DFT-PBE predicts that Cd substituting for In in InAlS3 in R-3 (25% Cd) has a cell length a of 6.349 Å, an average distance from the dopant site to its 6 nearest neighbors of 2.721 Å and a relative change in mean atomic volume of 0.274 %.